Ta2Mo4B3C (Amm2, no. 38) | LDA (remark: doubtful: it includes the strain energy of another functional's geometry) | excess enthalpy over a mechanical mixture of P4/mbm TaMo2B2 and P4/mbm TaMo2C2 35.34 meV per atom